Calculated properties

α2-trititanium aluminide was studied in r²SCAN, for the best-conducting or the mean polarisation (remark: above a zero of ε1 at 1.59 eV that is too damped to count), where its lowest plasmon energy for the most conductive or the average polarisation equals 6.03 eV. tetragonal Th2Ge (I4/mcm) was studied in DFT-r2SCAN, where its E_form equals -0.64 eV per atom.